First-principles data

Q: What does PBEsol at r2SCAN's lattice give for Ge on Si's site next to interstitial N in diamond cubic Si (Fd-3m) (charge +1, Cs symmetry, local vibrational mode: the highest of 2, mainly a stretch of Si-N)?
A: The vibrational wavenumber in the harmonic approximation using a cell with 64 sites and a single k point is 849 1/cm.

Q: What does rev-vdW-DF2 give for the band of the antisymmetric deformation of CH3 bonded to N (mixed with the antisymmetric deformation of CH3 bonded to C; scissor of CH2 bonded to C and N; 6 modes per cell) at the reacting site after the step O-H* + Hf(NEtMe)4 → O-Hf(NEtMe)3* + HNEtMe on amorphous SiO₂ slab bearing 4.1 OH per square nanometer of surface (cell area 1.5 nm²) (remark: such values missed their lab check in r2SCAN+rVV10; one small patch, and a learned potential made the glass; the product may have lower forms)?
A: The mean harmonic wavenumber weighted by IR intensity is 1426 1/cm.